CaPt2AlGa (P4/nmm) was studied in DFT-r2SCAN, where its stiffness matrix element C33 equals 183.4 GPa, its stiffness matrix element C44 equals 47.46 GPa, its Poisson's ratio (Hill) equals 0.344, its polycrystalline P-wave velocity equals 4.291 km/s, its transverse wave speed c_T in a polycrystalline solid equals 2.093 km/s and its Debye temperature (elastic) equals 264.7 K.
Within DFT-r2SCAN, TiCs2ClBr5 (I4mm) is found to have a stiffness matrix element C33 of 18.39 GPa, a stiffness matrix element C44 of 8.25 GPa, a Poisson's ratio (Hill) of 0.269, a polycrystalline P-wave velocity of 2.260 km/s, a transverse wave speed c_T in a polycrystalline solid of 1.271 km/s and a Debye temperature (elastic) of 129.4 K.